| Compound | System | Functional | Remark | Result |
|---|---|---|---|---|
| V_O with added S near the a-SiO2/a-InGaZnO4 interface | d_int = 6.4 Å (in a-InGaZnO4, from interface #1) | HSE06 hybrid DFT | one site in one model; the glass itself may hold the carrier; includes a wider rearrangement of the stack; an unsure charge correction; this method missed its lab check | thermodynamic transition level ε(+4/0) relative to the valence band maximum of amorphous InGaZnO4 2.02 eV |
| interstitial O near the interface of amorphous Al2O3 on amorphous InGaZnO4 | 1.5 Å into the amorphous InGaZnO4 from interface 2, bonded to 1 In + 2 O at charge +2, bonded to 1 Al + 1 Ga + 1 In + 1 Zn at charge -2 | HSE06 hybrid DFT | one site in one model; a metastable level; the glass itself may hold the carrier; its depth differs with its charge; this method missed its lab check | thermodynamic transition level ε(0/-1) relative to the valence band maximum of amorphous InGaZnO4 2.00 eV; trap depth below the conduction band of amorphous InGaZnO4, 0/-1 transition 0.63 eV; thermodynamic transition level ε(0/-1) relative to the valence band maximum of amorphous Al2O3 1.88 eV; trap depth below the conduction band of amorphous Al2O3, 0/-1 transition 3.56 eV |